DFT results

Crystal, Case, Functional, Remark, Decadic logarithm of the reaction rate constant in cm³ per molecule per second at 100 °C in the high-pressure limit, Decadic logarithm of the reaction rate constant in cm³ per molecule per second at 200 °C in the high-pressure limit, Decadic logarithm of the reaction rate constant in cm³ per molecule per second at 300 °C in the high-pressure limit, Decadic logarithm of the reaction rate constant in cm³ per molecule per second at 400 °C in the high-pressure limit
AlH(CH3)2 + Si2H6 → AlH2(CH3) + CH3SiH2SiH3 (gas-phase ligand exchange), -, transition-state theory with Eckart tunneling on PBE0-D3(BJ)//ωB97X-D3(BJ), not checked against measurements, -25.8, -23.5, -21.9, -20.8
gas-phase ligand exchange Rh(acac)(cod) + AlH3 → RhH(cod) + AlH2(acac), "acac: acetylacetonate, cod: 1,5-cyclooctadiene", transition-state theory with Eckart tunneling on PBE0-D3(BJ)//ωB97X-D3(BJ), "not checked against measurements; in ωB97M-V at 300 °C it's limited by collisions, so only an upper bound; a lower saddle may exist; overstated, as the saddle lies below the reactants; the pair may be trapped as a complex", -9.4, -9.3, -9.3, -9.2
gas-phase reaction RuCp2 + SiH(NH2)3 → RuHCp + Si(NH2)3(cyclo[CHCHCHCHCH]), second reactant: a molecular model of a hydride on nitride; surface modeled: silicon nitride, transition-state theory with Eckart tunneling on ωB97M-V//ωB97X-D3(BJ), "not checked against measurements; in ωB97M-V at 300 °C it's limited by the products' separation, so only an upper bound; another of the model's groups binds in the highest saddle, which may lie too low", -54.0, -44.0, -37.4, -32.9
Ga(CH3)3 + SiH2Cl2 → Ga(CH3)2Cl + SiH2ClCH3 (gas-phase ligand exchange), -, transition-state theory with Eckart tunneling on ωB97M-V//ωB97X-D3(BJ), not checked against measurements, -28.6, -25.7, -23.8, -22.4
the gas-phase silylation AlH(CH3)2 + SiH2Cl2 → Al(SiHCl2)(CH3)2 + H2, -, transition-state theory with Eckart tunneling on r2SCAN-D4//ωB97X-D3(BJ), not checked against measurements, -24.9, -22.8, -21.3, -20.3
gas-phase abstraction from SiH(CH3)3 by atomic hydrogen to form SiH(CH2)(CH3)2 and H2, -, transition-state theory with Eckart tunneling on CCSD(T)//ωB97X-D3(BJ), this method's rates of abstraction were about tenfold off measurements, -15.6, -14.6, -13.9, -13.3
gas-phase silylation Cu(iPr-amd) + SiH4 → Cu(SiH3) + HiPr-amd, "HiPr-amd: N,N'-diisopropylacetamidine, iPr-amd: N,N'-diisopropylacetamidinate", transition-state theory with Eckart tunneling on PW6B95-D3(BJ)//ωB97X-D3(BJ), not checked against measurements; the pair may be trapped as a complex, -13.3, -13.4, -13.4, -13.3
gas-phase oxidative addition of HCl to Mo(CO)5 to form MoHCl(CO)5, -, transition-state theory with Eckart tunneling on PW6B95-D3(BJ)//ωB97X-D3(BJ), "the same calculation in ωB97M-V missed its lab check on rates; part of the path wasn't followed, so the barrier may be higher; overstated, as the saddle lies below the reactants; may be far slower at low pressure", -12.9, -12.9, -12.8, -12.7
gas-phase conversion of NbF5 to NbClF4 via protonolysis by HCl with release of HF, -, transition-state theory with Eckart tunneling on CCSD(T)//ωB97X-D3(BJ), "the same calculation in ωB97M-V missed its lab check on rates; its basis overbinds saddles with such heavy atoms, so the barrier is probably too low", -17.2, -16.3, -15.6, -15.2
gas-phase reaction MoOCl4 + SiH(OSiH3)3 → MoH(O)Cl3 + SiCl(OSiH3)3, second reactant: a molecular model of a hydride; surface modeled: silica, transition-state theory with Eckart tunneling on PW6B95-D3(BJ)//ωB97X-D3(BJ), "not checked against measurements; part of the path wasn't followed, so the barrier may be higher", -23.4, -21.8, -20.8, -20.0
WOCl4 + SiH2Cl2 → WH(O)Cl3 + SiHCl3 (gas-phase ligand exchange), -, transition-state theory with Eckart tunneling on r2SCAN-D4//ωB97X-D3(BJ), not checked against measurements, -26.1, -23.8, -22.3, -21.2
silyl-transfer reaction TaCl5 + SiH4 → Ta(SiH3)Cl4 + HCl in the gas phase, -, transition-state theory with Eckart tunneling on PBE0-D3(BJ)//ωB97X-D3(BJ), not checked against measurements, -30.8, -26.9, -24.3, -22.4